DFT results

r2SCAN+rVV10 run on chalcopyrite-ordered InGaAs2, excess electron self-trapped as a small polaron (remark: no self-trapped carrier was found) finished: polaron self-trapping energy = 0.00 eV
r2SCAN+rVV10 run on K2GeSe3 (P-1), hole trapped by its own lattice distortion finished: polaron self-trapping energy = 0.38 eV, trap level above the valence band edge = 1.29 eV, lattice distortion energy = 0.91 eV
r²SCAN run on CdZn2S3 (Cc), excess electron self-trapped as a small polaron (remark: no self-trapped carrier was found) finished: polaron self-trapping energy = 0.00 eV
r²SCAN run on CuBeGaSe3 (Cm), excess electron self-trapped as a small polaron (remark: no self-trapped carrier was found) finished: polaron self-trapping energy = 0.00 eV
r²SCAN run on Ca3Al3NbSi2O14 (P321), hole trapped by its own lattice distortion finished: polaron self-trapping energy = 1.19 eV, trap level above the valence band edge = 2.72 eV, lattice distortion energy = 1.53 eV, hopping energy barrier E_hop = 0.56 eV
r²SCAN run on Sr3Co(CN)3 (P63/m), self-trapped electron (remark: no self-trapped carrier was found) finished: polaron self-trapping energy = 0.00 eV
r²SCAN run on Ge7Si25 (P1), excess electron self-trapped as a small polaron (remark: no self-trapped carrier was found) finished: polaron self-trapping energy = 0.00 eV
r²SCAN run on NaPrO2 (I4_1/amd), hole trapped by its own lattice distortion finished: polaron self-trapping energy = 0.35 eV
r²SCAN run on Bi2O2(SeO4) (Ccce), hole trapped by its own lattice distortion finished: polaron self-trapping energy = 0.65 eV, trap level above the valence band edge = 2.21 eV, lattice distortion energy = 1.56 eV
r2SCAN+rVV10 run on orthorhombic bismuth triselenide (Pnma), excess electron self-trapped as a small polaron (remark: no self-trapped carrier was found) finished: polaron self-trapping energy = 0.00 eV
r2SCAN+rVV10 run on CdZnSe2 (Pmn2_1), hole trapped by its own lattice distortion (remark: no self-trapped carrier was found) finished: polaron self-trapping energy = 0.00 eV
r²SCAN run on BaGeSi3O9 (P-6c2), self-trapped hole finished: polaron self-trapping energy = 0.69 eV, trap level above the valence band edge = 1.96 eV, lattice distortion energy = 1.27 eV, hopping energy barrier E_hop = 0.08 eV
r2SCAN+rVV10 run on AsP5 (Cm), excess electron self-trapped as a small polaron (remark: no self-trapped carrier was found) finished: polaron self-trapping energy = 0.00 eV
r2SCAN+rVV10 run on strontium selenite (P2_1/c), excess electron self-trapped as a small polaron finished: polaron self-trapping energy = 1.50 eV, energy level below the conduction band minimum = 3.89 eV, lattice distortion energy = 2.39 eV, hopping energy barrier E_hop = 0.97 eV
r²SCAN run on Ga3AlN4 (Pm), excess electron self-trapped as a small polaron (remark: no self-trapped carrier was found) finished: polaron self-trapping energy = 0.00 eV
r²SCAN run on wurtz-kesterite Li2ZnSnSe4, excess electron self-trapped as a small polaron finished: polaron self-trapping energy = 0.13 eV, energy level below the conduction band minimum = 0.69 eV, lattice distortion energy = 0.56 eV